{"formula": "ZrSSe", "sg": "P-3m1", "case": "two-dimensional (2D) nanosheet, thickness of 2 layers", "xc": "PBE0@PBE", "ionization potential (IP) [eV]": 6.6}
{"formula": "Ni-Cu-Al-In compound Ni2Cu2Al3In", "sg": "I4mm", "xc": "PBE", "D_calc [g/cm^3]": 6.688, "average nearest-neighbor distance [Å]": 2.540, "lattice parameter a [Å]": 4.222, "cell parameter along the c axis [Å]": 12.27, "Al–neighbour distance averaged over the 14 closest atoms [Å]": 2.767, "In–neighbour distance averaged over the 14 closest atoms [Å]": 2.836}
{"formula": "HfSn2S6", "sg": "C2/m", "case": "sheet, 1 layer", "xc": "PET-OMat-S+D3(BJ) (machine-learned potential)", "heat of formation [eV per atom]": -0.8}
{"formula": "RbBF4", "sg": "Cmcm", "case": "neutral fluorine monovacancy (V_F) (site 2 of 2), cell size N_atoms = 36", "xc": "PBEsol", "mean outward NN displacement Δr around the defect [Å]": -0.072, "largest displacement magnitude among host-lattice atoms [Å]": 0.157}
{"formula": "manganese zinc oxide (MnZnO2)", "sg": "P-6m2", "case": "(11-20) surface, d_slab = 5.3 Å", "xc": "WC", "remark": "not the ground state", "calculated E_gap [eV]": 0.0}
{"formula": "tetragonal SnO", "case": "two-dimensional (2D) nanosheet, thickness of 3 layers", "xc": "PBE+D3(BJ)", "cleavage energy [J/m²]": 0.6}
{"formula": "TiGeO4", "sg": "Cmmm", "case": "nitrogen atom occupying an oxygen lattice site (N_O) (next to 2 Ge and 1 Ti), 25% N-doped", "xc": "r2SCAN", "remark": "doubtful", "largest atomic spin magnetic moment [μB]": 0.613}
{"formula": "lithium silver selenide (LiAg3Se2)", "sg": "C2/m", "xc": "PBEsol", "remark": "doubtful", "mean density of states in a window of roughly ±0.4 eV centred on EF [states/eV per atom]": 0.055}
{"formula": "indium gallium selenide (In3GaSe4)", "sg": "Pm", "case": "two-dimensional (2D) nanosheet, thickness of 2 layers", "xc": "r2SCAN+D4", "electron band mass [mₑ]": 0.17}
{"formula": "tantalum niobium carbide (TaNbC)", "sg": "P3m1", "case": "(11-20) surface, d_slab = 6.2 Å", "xc": "PBE", "work function [eV]": 3.5}
{"formula": "hafnium zirconium oxide (Hf3ZrO8)", "sg": "Pmm2", "case": "scandium atom occupying a hafnium lattice site (Sc_Hf) (site 1 of 2), 1 in every 6 substituted", "xc": "PBEsol", "lattice parameter a [Å]": 3.579, "b lattice parameter [Å]": 7.172, "cell parameter along the c axis [Å]": 5.130, "average bond length at the dopant site (4 nearest neighbors) [Å]": 2.086, "change in cell volume per atom [%]": -0.132}
{"formula": "GaBAl2N4", "sg": "Pm", "xc": "r2SCAN", "remark": "doubtful: it includes the strain energy of another functional's geometry", "enthalpy of mixing ΔH_mix from the Pmn21 end members GaAlN2 and BAlN2 [meV per atom]": 69.75}